Computed values

Crystal  Symmetry  Case  Functional  Remark  Base-10 logarithm of the diffusivity D (m²/s) at 100 °C  Base-10 logarithm of the diffusivity D (m²/s) at 400 °C  Base-10 logarithm of the diffusivity D (m²/s) at 800 °C  Activation energy for diffusion from the Arrhenius slope at 400 °C [eV]  log₁₀[D₀/(m² s⁻¹)] at 400 °C
tantalum metal  P4$_2$/mnm, tetragonal  migration of the C interstitial, direction of lowest diffusivity, approximately isotropic  PBEsol + harmonic transition-state theory on rescaled r2SCAN geometries and vibrations  the same calculation in r2SCAN missed its lab check on diffusivities  -19.8  -13.6  -10.9  0.99  -6.2